When RuOs3 (space group Imm2, orthorhombic) is calculated with r2SCAN meta-GGA (remark: doubtful: it includes the strain energy of another functional's geometry), the energy of mixing from Os and Ru in the P63/mmc structure is -8.670 meV/atom.